Simulation summary

[GGA-PBE] tungsten disulphide (WS2), As_S in a sheet, 7.14% As: thickness excluding van der Waals radii = 3.364 angstrom, mean distance between the dopant and its 3 nearest neighbours = 2.578 angstrom, per-atom area change ΔA/A0 = 1.126 %